First-principles data

crystal  space group  system  method  remark  result
Ca2LaNi  P4mm  -  GGA-PBEsol  -  elastic Debye temperature 198.2 K
MgHg3SeSTe2  Pm  -  MACE-MPA-0 (machine-learned potential)  without LO-TO splitting  highest zone-center phonon frequency 267 cm⁻¹
W-Mo compound W$_5$Mo  No. 123  -  LDA (VWN)  -  density of states within about 0.2 eV of the Fermi level 0.513 states/eV per atom
Ti6HfAl  P-6m2  -  HSE06  -  volume 18 Å³ per atom
B5N3PAs  Imm2  +0.75% shear strain between [001] and [100]  GGA-PBEsol  -  lowest optical phonon at the zone centre (negative if imaginary) 163.9 cm⁻¹
ordered Cs$_{0.25}$Na$_{0.25}$K$_{0.5}$I  No. 10  -  r²SCAN  -  lowest optical phonon at the zone centre (negative if imaginary) 24.16 cm⁻¹
Cu3SbTe4  C2/m  -  r²SCAN  -  density of states within about 0.4 eV of the Fermi level 0.396 states/eV per atom; highest zone-centre vibration of the computed cell 203.2 cm⁻¹
CoNiO$_2$Te$_2$  No. 99  (001) in-plane biaxial strain of +2.4%  r²SCAN  -  calculated band gap 0.0 eV
Mg-Ag-Pt-Zn compound MgAgPtZn  No. 216  -  MACE-MPA-0 (machine-learned potential)  -  formation energy -0.5 eV per atom
barium indium phosphide (BaIn$_2$P$_2$)  No. 166  -  GGA-PBEsol  -  formation energy -0.6 eV per atom
lanthanum scandium lutetium oxide (LaSc$_2$LuO$_6$)  No. 156  -  GGA-PBEsol  -  formation energy -3.4 eV per atom
MgS$_2$SeSn$_2$  No. 139  -  WC  -  calculated band gap 0.4 eV